First-principles data

OsGaCl6 in R-3m by PET-OMat-S (machine-learned potential) (remark: not the ground state) → elastic constant C44 1.28 GPa, highest zone-centre vibration of the computed cell 329.2 cm⁻¹, Poisson's ratio (Hill average) 0.246
AsNaTe2 in R3m by PET-MAD-S 1.6+D3(BJ) (machine-learned potential) → elastic constant C44 12.04 GPa, Poisson's ratio (Hill average) 0.309, longitudinal speed of sound in a polycrystal 3.311 km/s, transverse speed of sound in a polycrystal 1.740 km/s, elastic Debye temperature 190.3 K
GaAl4Sb5 in I-4 by PET-MAD-S 1.6 (machine-learned potential) → elastic constant C44 35.09 GPa, Poisson's ratio (Hill average) 0.278, Vickers hardness (empirical estimate) 3.980 GPa, longitudinal speed of sound in a polycrystal 4.394 km/s, transverse speed of sound in a polycrystal 2.437 km/s, elastic Debye temperature 261.8 K
ordered Ba0.5Sr0.5In in P4/mmm by PET-MAD-S 1.6 (machine-learned potential) → elastic constant C44 24.09 GPa, Poisson's ratio (Hill average) 0.235, longitudinal speed of sound in a polycrystal 3.110 km/s, transverse speed of sound in a polycrystal 1.831 km/s, elastic Debye temperature 183.1 K
IIn3STe in P3m1 by SevenNet-l3i5 (machine-learned potential) → elastic constant C44 11.38 GPa, Poisson's ratio (Hill average) 0.352, longitudinal speed of sound in a polycrystal 2.431 km/s, transverse speed of sound in a polycrystal 1.161 km/s, elastic Debye temperature 123.2 K
Cu7Rh in P4/mmm by PET-OMAD-S (machine-learned potential) → elastic constant C44 90.29 GPa, Poisson's ratio (Hill average) 0.353, longitudinal speed of sound in a polycrystal 4.903 km/s, transverse speed of sound in a polycrystal 2.337 km/s, elastic Debye temperature 345.3 K
ordered Hg0.5Zn0.5Se in P3m1 by Stillinger-Weber (force field) → elastic constant C44 18.19 GPa, Poisson's ratio (Hill average) 0.328, longitudinal speed of sound in a polycrystal 3.593 km/s, transverse speed of sound in a polycrystal 1.817 km/s, elastic Debye temperature 206.6 K
Ta2ZrTiN4 in P3m1 by PET-OMAD-S (machine-learned potential) → elastic constant C44 139.2 GPa, Poisson's ratio (Hill average) 0.263, longitudinal speed of sound in a polycrystal 6.606 km/s, transverse speed of sound in a polycrystal 3.747 km/s, elastic Debye temperature 567.1 K